Computed values

When brownmillerite-type In<sub>2</sub>Sr<sub>2</sub>O<sub>5</sub> (put: donor, on: anion, density: saturated, kelvin: 300, level: hse06) is calculated with py-sc-fermi, on HSE06's dopant levels and band edges, the log10 of the dissolved donor concentration in cm⁻³ is 17.3.

When Ag<sub>3</sub>PmTe<sub>3</sub> [R-3, no. 148] is calculated with py-sc-fermi, on r2SCAN's energies with HSE06's band edges, the log10 of the dissolved donor concentration in cm⁻³ is 20.2.

We ran py-sc-fermi, on r2SCAN's energies with HSE06's band edges on Be<sub>3</sub>ZnTe<sub>4</sub> [P-43m, no. 215] and found that its log10 of the dissolved donor concentration in cm⁻³ is 18.5.

When tetragonal TlInSe2 [I4/mcm] is calculated with py-sc-fermi, on r2SCAN+rVV10's energies with HSE06's band edges, the log10 of the dissolved donor concentration in cm⁻³ is 18.9, the log10 of the electron carrier density n (cm⁻³) at 300 K is 16.8 and the Fermi level position below the conduction band minimum at 300 K is 0.12 eV.

When SnTiO<sub>4</sub> [Cmmm, no. 65] (put: donor, on: cation, density: saturated, kelvin: 300, level: hse06) is calculated with py-sc-fermi, on HSE06's dopant levels and band edges, the log10 of the dissolved donor concentration in cm⁻³ is 18.6.